Simulation summary

| formula | space group | method | energy of mixing ΔE$_{mix}$ (reference states: TaRu and NbRu, both in space group P4/mmm) [meV/atom] |
|---|---|---|---|
| ordered Ta$_{0.5}$Nb$_{0.5}$Ru | P4/mmm | RPA@r²SCAN | -22.32 |